DFT results

hexagonal SnSrLi2 (No. 186)
functional: HSE06
computed band gap: 0.43 eV

cubic SnHfBa2O6 (No. 225)
functional: r²SCAN
volume: 14.3 Å³/atom

GdScSb (P4/nmm)
functional: r²SCAN+rVV10
magnetic moment: 0.16 μB/atom

YbLu2Te4 (C2/m)
functional: r²SCAN+rVV10
formation energy: -1.62 eV/atom

orthorhombic HgBaSe2 (No. 57)
functional: r²SCAN+rVV10
formation energy: -1.31 eV/atom

hexagonal Mn3Ti2Ge3O (No. 193)
functional: r²SCAN
density: 6.34 g/cm³
energy above competing phases: 214 meV/atom
cohesive energy: 4.41 eV/atom
states at Fermi level: 0.55 per eV per atom

Pb2Th5O12 (C2/m)
functional: PBEsol
volume: 16.0 Å³/atom

monoclinic strontium calcium orthosilicate (No. 14)
functional: G0W0 with the Bethe-Salpeter equation (from r²SCAN)
computed optical gap by G0W0 and the Bethe-Salpeter equation: 6.95 eV
energy of the lowest direct exciton by G0W0 and the Bethe-Salpeter equation: 6.95 eV
computed binding energy of the exciton that the optical gap counts: 0.62 eV